V₂Se₃ (C2/m), neutral vanadium vacancy (7-fold site), V-rich limit, 30-atom supercell; r2SCAN+D3(BJ) (remark: doubtful); ΔEf: 2.39 eV
HfSHBr, Nb-on-Hf substitution in a sheet, 1 out of 9; PBEsol; net spin magnetization integrated over the cell: 1 μ_B; maximum site-projected spin moment: 0.553 μ_B
Al₆Cu₂CoIr₃ (Pmm2), Au-on-Cu substitution (14-fold site), 1 out of 8; PBEsol; substitutional energy: 0.02 eV
AgSrBa₂ (R3m); PBEsol; K0: 11 GPa
InTi₃ (Pm-3m), (111) surface, t_film = 7.1 Å; HSE06; mean density of states in a window of roughly ±0.2 eV centred on EF: 1.181 states/eV per atom
TiScMgS₄ (Imma); r2SCAN; ΔEf: -1.84 eV atom⁻¹
Cd₂AgCe (Fm-3m), (110) surface, t_film = 5.0 Å; r2SCAN+SOC; work function: 3.58 eV
Zn₂Hg₂Cd₃S₇ (R3m), P-on-S substitution (next to 3 Cd and 1 Hg), x_P = 3.57%; r2SCAN (remark: doubtful: the moment doesn't fit the electron count, so bands are partly filled on this k-mesh); net spin magnetization integrated over the cell: 0.556 μ_B; maximum site-projected spin moment: 0.169 μ_B
SnAu₂ (I4/mmm), (101) surface, t_film = 17.0 Å; HSEsol; work function: 4.27 eV
CuZnF5 (C2/c), Cl substituting for F (site 1 of 3), 1 in 20; LDA (remark: not the ground state; doubtful: it includes the strain energy of another functional's geometry); substitutional energy: 1.79 eV
Cd₂Yb (P6₃/mmc); PBEsol; ΔEf: -0.33 eV atom⁻¹
MgYNi2Si2 (P-3m1); HSE06 (remark: doubtful: it includes the strain energy of another functional's geometry); ΔEf: -0.67 eV atom⁻¹
alpha-Po; r2SCAN; mean density of states in a window of roughly ±0.2 eV centred on EF: 0.557 states/eV per atom; average electron speed at the Fermi level: 16.96 10⁵ m/s
TaVGe (P-62m); PBEsol; ΔEf: -0.38 eV atom⁻¹
CdHg4Se2Te3 (I-4m2), (100) surface, 6.8 Å film; AM05; electron affinity χ: 4.06 eV
Pd₅Co (R32); r2SCAN; mean density of states in a window of roughly ±0.4 eV centred on EF: 1.089 states/eV per atom; degree of spin polarisation around EF: -40.74 %; maximum site-projected spin moment: 2.352 μ_B